DFT results

Calculations on TlOBr [Pmmn] with vdW-DF3-opt2 yield a net magnetic moment of 0.00 μB/atom.

Calculations on cesium hexafluoroniobate(V) [P6_3mc] with DFT (PBE) yield a net magnetic moment of 0.00 μB/atom.

Calculations on CsNaBaBr4 [Pnma] with HSEsol yield a net magnetic moment of 0.00 μB/atom.

Calculations on SmCl2F [C2/c] with DFT (r2SCAN) (remark: 4f moments left out) yield a net magnetic moment of 0.00 μB/atom.

Calculations on Cr3MoO8 [C2/m] with r2SCAN+U yield a net magnetic moment of 0.67 μB/atom.

Calculations on WTc3N4Cl8 [C2] with r2SCAN+U+rVV10 (remark: the magnetic order is undecided) yield a net magnetic moment of 0.06 μB/atom.

Calculations on Ni5SnSiP3 [Cmc2_1] with DFT (r2SCAN) yield a net magnetic moment of 0.00 μB/atom.

Calculations on LaPaS4 [R-3m] with DFT (r2SCAN) yield a net magnetic moment of 0.00 μB/atom.

Calculations on LaPtCuGe2 [P4/nmm] with DFT (PBE) yield a net magnetic moment of 0.00 μB/atom.

Calculations on NiPd [P4/mmm] with DFT (r2SCAN) yield a net magnetic moment of 0.50 μB/atom.

With DFT (r2SCAN), we obtain for YbP2O4Cl [Pmmm] (remark: the magnetic order is undecided) a net magnetic moment of 0.10 μB/atom.

With r2SCAN+rVV10, we obtain for RbAuS [P-6m2] a net magnetic moment of 0.00 μB/atom.

With r2SCAN+U, we obtain for LiYVO4 [Pnma] a net magnetic moment of 0.00 μB/atom.

Calculations on scheelite-type cerium(IV) germanate with r2SCAN+U yield a net magnetic moment of 0.00 μB/atom.

Calculations on LiMgSbO4 [C2/m] with DFT (r2SCAN) yield a net magnetic moment of 0.00 μB/atom.

Calculations on NpCoC2 [P4/nmm] with DFT (r2SCAN) yield a net magnetic moment of 0.00 μB/atom.

With DFT (r2SCAN), we obtain for Zr6Rh16Si7 [Fm-3m] a net magnetic moment of 0.00 μB/atom.

Calculations on Ne2MoS2 [P-3m1] with r2SCAN+rVV10 yield a net magnetic moment of 0.00 μB/atom.

Calculations on mitrofanovite Pt3Te4 [R-3m] with r2SCAN+rVV10 yield a net magnetic moment of 0.00 μB/atom.

With DFT (r2SCAN), we obtain for GdAu2 [P6/mmm] a net magnetic moment of 2.49 μB/atom.

With HSEsol, we obtain for Rb2AlS2I [C2/m] a net magnetic moment of 0.00 μB/atom.

With r2SCAN+U, we obtain for PbFe2O4 [I-4] a net magnetic moment of 0.00 μB/atom.

Calculations on POI3 [R3m] with optB86b-vdW yield a net magnetic moment of 0.00 μB/atom.

With DFT (r2SCAN), we obtain for cubic Ba2BiTaO6 [Fm-3m] a net magnetic moment of 0.00 μB/atom.